{"formula": "silicon-I", "case": "As_Si-Se_Si associate, charge 0, spin 1/2, about C3v symmetry, nucleus: Si with 4 Si at 2.34 to 2.36 Å, 5.8 Å from the atom with the most spin, mean of 3 alike", "xc": "hybrid DFT (HSE06)", "remark": "probably depends on the cell's size", "Voronoi spin population of the atom [electrons]": 0.005, "s-orbital spin population in the atom's PAW sphere [electrons]": 0.002, "N_p↑ − N_p↓ in the atom's PAW sphere [electrons]": 0.001}
{"formula": "interstitial F at the coincidence interface of B20 CoSi(001) with TiN(001)", "case": "one solute atom per 0.77 nm², matched at 4:9 surface cells, rotated by 0°, TiN strained by -2.4% and -2.4%", "xc": "DFT (PBEsol)", "remark": "not checked against measurements; an idealized interface, with no sites tried inside the TiN; the interface was relaxed in a higher electronic state", "minimum segregation energy over all sites, referenced to an interstitial site in bulk CoSi (negative = attractive) [eV]": -4.65}
{"formula": "wurtzite aluminum nitride", "sg": "P6_3mc, no. 186", "case": "Mg_Al-Va_Al associate, net spin 3 μB at charge -1 and 2 μB at charge -2", "xc": "DD-r²SCAN", "remark": "the spin is unsure; the pair isn't bound at some charges", "mass-weighted lattice relaxation ΔQ between the -1 and -2 charge states [amu^½ Å]": 1.16, "ΔR_max between charge states -1 and -2 [Å]": 0.13}
{"formula": "interstitial carbon close to the interface of Al2O3 with the (0001) face of 4H-SiC", "case": "0.7 Å into the amorphous Al2O3 from interface 1, the Si face, (0001), of 4H-SiC against Al2O3, bonded to 1 C + 3 Si at charge +2, bonded to 4 Si at charge -2", "xc": "TASK", "remark": "one site in one model; includes a wider rearrangement of the stack; the defect moves or rebonds away from this site; not converged with the cell's size; its depth differs with its charge; the same calculation in HSE06 missed its lab check", "defect level (+2/-2) above E_V of 4H-SiC [eV]": 1.32}
{"formula": "molybdenum mononitride (MoN)", "sg": "Pnma, no. 62", "case": "Hf diffusion by exchange with a vacancy, on Mo's site, paired with a vacancy of Mo, axes b < c < a", "xc": "optB86b-vdW on r²SCAN geometries", "remark": "the same calculation in r2SCAN missed its lab check; the perfect host can distort, which makes this less sure; a structure wasn't relaxed in its final electronic state", "activation energy of diffusion at a fixed vacancy concentration [eV]": 2.78}
{"formula": "RuO3(OH)* → RuO4* + H* on Al/Ru-terminated RuAl(110)", "xc": "r²SCAN+rVV10//rev-vdW-DF2", "remark": "this method puts whole depositions too far uphill; the slab's lower magnetic state isn't used", "surface reaction energy ΔE, each adsorbate in its own cell [eV]": -0.78}
{"formula": "P on Ge's site with added H near the interface of GeO2 on Ge(001)", "case": "3.6 Å into the Ge from interface 1", "xc": "DFT (r2SCAN)", "remark": "one site in one model; one charge is only metastable; the passivant doesn't stay bonded at the defect; the same calculation in HSE06 missed its lab check", "0/-1 trap level above the germanium valence band edge [eV]": 0.93, "0/-2 trap level above the germanium valence band edge [eV]": 0.63, "-1/-2 trap level above the germanium valence band edge [eV]": 0.33}
{"formula": "PF3 adsorbed on silicon-terminated PtSi(011) (lattice axes b < a < c) with a precoverage of 10.1 Si per nm²", "case": "1.58 nm² cell", "xc": "optB88-vdW//rev-vdW-DF2", "remark": "the same calculation in rev-vdW-DF2 missed its lab check on clean surfaces; it binds differently on the clean surface", "change in E_ads with respect to the pristine surface (positive = less strongly bound) [eV]": 0.10}
{"formula": "zinc telluride (ZnTe)", "sg": "F-43m, no. 216", "case": "substitutional Cl on the Te site at the Te-core 30° Shockley partial, Burgers vector 1/6⟨112⟩, line along ⟨110⟩, glide plane (111), lowest core structure found, one defect per 17.3 Å of line", "xc": "DFT (r2SCAN)", "d_min(Cl–X) in bulk, X = any neighboring atom, charge state +1 [Å]": 2.60, "Löwdin partial charge of Cl in the bulk for the +1 charge state [e]": -0.66}
{"formula": "gaseous SiBr2I2", "case": "name: dibromodiiodosilane", "xc": "binary-encounter-Bethe (BEB) theory on G0W0 levels//ωB97X-D3(BJ)", "remark": "not checked against measurements", "70 eV total electron ionisation (EI) cross-section [Å²]": 21.9, "100 eV total electron ionisation (EI) cross-section [Å²]": 20.1, "200 eV total electron ionisation (EI) cross-section [Å²]": 14.6, "500 eV total electron ionisation (EI) cross-section [Å²]": 8.01, "1000 eV total electron ionisation (EI) cross-section [Å²]": 4.72}
{"formula": "freestanding Hf0.5Zr0.5O2 membrane with (001) faces and 6 cation layers, derived from the polar oIII polymorph (Pca2_1)", "case": "polar axis c, Hf and Zr in alternate planes, with 1 × (3 O replaced by 2 N) on each face per 26 Å² cell, faces named by its polarization as cut", "xc": "r²SCAN+rVV10", "remark": "not checked against measurements; the film left that phase as it relaxed, and what it became depends on the search", "mean bond distance from O to its 3 nearest-neighbor cations at the surface the polarization points away from [Å]": 2.12, "average Bader charge of 3-fold cation-coordinated oxygen at the negatively polarized surface [e]": -1.33}
{"formula": "amorphous In-Ga-Zn oxide (In:Ga:Zn = 2:1:2)", "case": "O atom (bonded to 3 In and 1 Zn; 2.23 Å from the defect) at an O vacancy holding two H (charge +2; as one H on metal and a hydroxyl; the missing O was bonded to 2 In and 1 Zn; nearest metals In at 1.8 Å, Zn at 2.5 Å, Zn at 2.7 Å, In at 2.8 Å and Zn at 3.2 Å)", "xc": "DFT (r2SCAN)", "remark": "not checked against measurements; a learned potential made the glass; the structure isn't a minimum in HSE06; includes a lasting rearrangement of the glass; without the cell's charged background, about 0.2 eV higher per unit of positive charge; with the core hole its sign may differ", "initial-state contribution to the O 1s binding energy shift from the average over O atoms in the defect-free film [eV]": 0.04, "O 1s binding energy shift in the initial-state approximation, relative to the same atom without the defect [eV]": -0.08}